Computed values

Compound; Symmetry; Case; Method; Remark; Result
Zn4SeS3; P-43m; Pd on Zn's site, an ordered alloy; r2SCAN; the spin is unsure; "number of unpaired spins in charge state 0 2; number of unpaired spins in charge state -1 1; number of unpaired spins in charge state -2 0.0; m_loc(Pd), q = 0, PAW-sphere projection 0.95 Bohr magnetons; m_loc(Pd), q = -1, PAW-sphere projection 0.57 Bohr magnetons"
gas-phase proton-transfer ligand exchange between MoOCl4 and CH3C(O)OH forming MoO(CH3C(O)O)Cl3 + HCl; -; -; PW6B95-D3(BJ)//ωB97X-D3(BJ); "the same calculation in ωB97M-V missed its lab check on activation energies; the saddle lies below the separated products"; ΔH‡(298 K) relative to separated reactants on the singlet surface -10.6 kJ/mol